DFT results

nitrogen vacancy in an O-rich TiN(111)/a-HfO2/TiN(111) stack (5.2 additional O per nm²), in the electrode, 1.1 Å from interface 1, coordinated by 6 Ti, 8.6×10¹³ cm⁻²
functional: DFT (r2SCAN)
remark: one site in one model; includes a wider rearrangement of the stack; the oxide holds a little charge at the Fermi level; only its sign was checked against measurements
shift of the electron barrier (positive if the effective work function rises): -0.02 eV

O-substituted N site in an a-ZrO2 stack with TiN(001) electrodes on both sides and 5.2 more O per square nanometre, in the electrode, 4.3 Å from interface 1, coordinated by 6 Ti, 8.6×10¹³ cm⁻²
functional: LAK
remark: one site in one model; only its sign was checked against measurements
shift of the electron barrier (positive if the effective work function rises): -0.01 eV

interstitial H in a stack of amorphous HfO2 between TaN(001) electrodes, 3.2 Å inside the electrode from interface 1, 8.0×10¹³ per cm²
functional: LAK
remark: one site in one model; includes a wider rearrangement of the stack; only its sign was checked against measurements
shift of the electron barrier (positive if the effective work function rises): -0.02 eV